At the r2SCAN level, rhombohedral Fe3NiSb12 (space group R-3) shows a bare plasma frequency ωpl of 0.72 eV, a square root of the mean-square Fermi velocity of 2.42 ×10⁵ m/s, a ρ0λ product of 276 ×10⁻¹⁶ Ω m², a lowest plasma frequency ωp of 0.71 eV, a largest principal value of ωp of 0.72 eV and a ρ × λ (best axis) of 274 ×10⁻¹⁶ Ω m².
According to r2SCAN+U, InGaCr2O6 (space group R3) has a number of electrons in occupied 4p states per Ga atom of 0.7, a normalized first moment of the occupied Ga 4p projected density of states about the VBM of -4.44 eV, a number of electrons in occupied 3d states per Cr atom of 4.1, a normalized first moment of the occupied Cr 3d projected density of states about the VBM of -2.18 eV, a number of electrons in occupied 2p states per O atom of 5.0 and a normalized first moment of the occupied O 2p projected density of states about the VBM of -3.35 eV.
According to r2SCAN, Mn2TeSe2 (space group Immm) has a wavelength at the reflectance minimum of 670 nm and a R at the reflectance dip of 38 %.
At the HSE06 level, monoclinic KMn(CO3)(PO4) (space group P21) shows a computed band-gap energy of 3.5 eV.
At the r2SCAN level, orthorhombic GeSi (space group Pmma) shows a bulk modulus B of 84 GPa.
According to r2SCAN+rVV10 shifted to the HSE06 gap, triclinic C12H12N2O8S (space group P-1) has a photon energy at which the direct absorption coefficient reaches 1 μm⁻¹ of 4.40 eV, a computed onset energy in excess of the band gap Eg of 0.24 eV, a photon energy at which the direct absorption coefficient reaches 10 μm⁻¹ of 5.27 eV, a direct contribution to the absorption coefficient at 589 nm of 0.00 per μm and a photovoltaic efficiency limit of a 0.5 μm film from direct optical transitions of 0.0 %.
At the r2SCAN level, tetragonal Y2PdPt9 (space group P4/mmm) shows a DOS at EF with SOC of 0.98 per eV per atom.
According to r2SCAN+U, BaSr3Co4O12 (space group P1) has a m*_DOS (electrons) of 10 m_e, a conduction band effective density of states Nc at room temperature of 8.3e+20 cm^-3, an energy distance to the next-lowest conduction band with the same spin orientation of 0.04 eV, a hole effective mass of 7.6 m_e, a hole DOS effective mass of 5.6 m_e and an effective density of states for holes at room temperature of 3.3e+20 cm^-3.